{"formula": "ScF₃(110) [Pm3̄m]/Ba₃V₂O₈(011̄2) [R3̄m]", "xc": "r2SCAN+rVV10", "work of separation [J/m²]": 1.55, "shortest distance across [Å]": 1.98, "interface dipole [eV]": 2.34}
{"formula": "ScAlO₃(001) [Pnma]/HfS₃(001) [P2₁/m]", "xc": "r2SCAN+rVV10", "work of separation [J/m²]": 0.425, "shortest distance across [Å]": 2.94, "interface dipole [eV]": 0.825}
{"formula": "2D heterostructure HfS₂/PtTe₂", "xc": "HSE06 with r2SCAN's spin-orbit shift", "remark": "unreliable, as it has next to no gap", "computed lower sheet's gap [eV]": 0.646, "computed upper sheet's gap [eV]": 2.01}
{"formula": "Na(100) [Im3̄m]/Ge(110) [Fd3̄m], coincidence cell 4", "xc": "r2SCAN+rVV10", "remark": "this method failed a lab check: work of separation", "work of separation [J/m²]": 1.42}
{"formula": "R3m Ga3PO7(11-20) on Pna21 MgSiN2(120)", "xc": "r2SCAN+rVV10 with HSE06 band edges", "valence offset (film less substrate) [eV]": -1.65, "conduction offset (film less substrate) [eV]": -1.77}
{"formula": "interface between Ir(001) and scheelite-structured CaWO₄(001)", "xc": "r2SCAN+rVV10", "remark": "this method failed a lab check: a work of adhesion's change between two substrates", "work of separation [J/m²]": 0.940, "work of adhesion (at most twice the metal's surface energy) [J/m²]": 0.943, "contact angle [degrees]": 137}
{"formula": "Ti3P", "sg": "Pnma", "xc": "r2SCAN meta-GGA", "density [g/cm³]": 4.68, "cohesive energy [eV/atom]": 5.25, "states at Fermi level [per eV per atom]": 0.969, "lab value": "Ti3P (P42/n): density = 4.64 g/cm³ (X-ray)"}
{"formula": "Ta₃AlC₂ MAX phase", "xc": "r2SCAN meta-GGA", "shear modulus [GPa]": 171, "Young's modulus [GPa]": 413}